Simulation summary

r2SCAN run on ScPd14In (space group P4/mmm, tetragonal) finished: absorption cross section per particle volume (C_abs/V) for a small sphere immersed in water, 400 to 700 nm = 16 μm²/μm³, absorption cross section per particle volume (C_abs/V) for a small sphere immersed in water, 700 to 1350 nm = 4.0 μm²/μm³
r2SCAN run on Ti3SiC (space group Cmcm, orthorhombic) finished: absorption cross section per particle volume (C_abs/V) for a small sphere immersed in water, 400 to 700 nm = 14 μm²/μm³, absorption cross section per particle volume (C_abs/V) for a small sphere immersed in water, 700 to 1350 nm = 6.1 μm²/μm³
r2SCAN run on LiHfAl6 (space group P4/mmm, tetragonal) finished: absorption cross section per particle volume (C_abs/V) for a small sphere immersed in water, 400 to 700 nm = 8.0 μm²/μm³, absorption cross section per particle volume (C_abs/V) for a small sphere immersed in water, 700 to 1350 nm = 4.2 μm²/μm³
r2SCAN run on BaCu2SbAs (space group P4/nmm) finished: absorption cross section per particle volume (C_abs/V) for a small sphere immersed in water, 400 to 700 nm = 14 μm²/μm³, absorption cross section per particle volume (C_abs/V) for a small sphere immersed in water, 700 to 1350 nm = 12 μm²/μm³
r2SCAN run on Sr2Cu2Ag (space group Immm, orthorhombic) finished: absorption cross section per particle volume (C_abs/V) for a small sphere immersed in water, 400 to 700 nm = 33 μm²/μm³, absorption cross section per particle volume (C_abs/V) for a small sphere immersed in water, 700 to 1350 nm = 6.5 μm²/μm³
r2SCAN run on PdInGa3 (space group P21/m) finished: absorption cross section per particle volume (C_abs/V) for a small sphere immersed in water, 400 to 700 nm = 8.2 μm²/μm³, absorption cross section per particle volume (C_abs/V) for a small sphere immersed in water, 700 to 1350 nm = 2.2 μm²/μm³
r2SCAN run on Ca2Pd4GaGe3 (space group P-4m2) finished: absorption cross section per particle volume (C_abs/V) for a small sphere immersed in water, 400 to 700 nm = 37 μm²/μm³, absorption cross section per particle volume (C_abs/V) for a small sphere immersed in water, 700 to 1350 nm = 4.4 μm²/μm³
r2SCAN run on YbNi4P2 (space group P42/mnm) finished: absorption cross section per particle volume (C_abs/V) for a small sphere immersed in water, 400 to 700 nm = 24 μm²/μm³, absorption cross section per particle volume (C_abs/V) for a small sphere immersed in water, 700 to 1350 nm = 6.1 μm²/μm³
r2SCAN run on WRhPt (space group I4mm, tetragonal) finished: absorption cross section per particle volume (C_abs/V) for a small sphere immersed in water, 400 to 700 nm = 10 μm²/μm³, absorption cross section per particle volume (C_abs/V) for a small sphere immersed in water, 700 to 1350 nm = 2.3 μm²/μm³
r2SCAN run on Sc5Pd6Ga (space group Immm, orthorhombic) finished: absorption cross section per particle volume (C_abs/V) for a small sphere immersed in water, 400 to 700 nm = 28 μm²/μm³, absorption cross section per particle volume (C_abs/V) for a small sphere immersed in water, 700 to 1350 nm = 6.0 μm²/μm³
r2SCAN run on FeCo2 (space group P-3m1, trigonal) finished: absorption cross section per particle volume (C_abs/V) for a small sphere immersed in water, 400 to 700 nm = 15 μm²/μm³, absorption cross section per particle volume (C_abs/V) for a small sphere immersed in water, 700 to 1350 nm = 6.0 μm²/μm³
r2SCAN run on HfVB4 (space group P6/mmm, hexagonal) finished: absorption cross section per particle volume (C_abs/V) for a small sphere immersed in water, 400 to 700 nm = 17 μm²/μm³, absorption cross section per particle volume (C_abs/V) for a small sphere immersed in water, 700 to 1350 nm = 4.9 μm²/μm³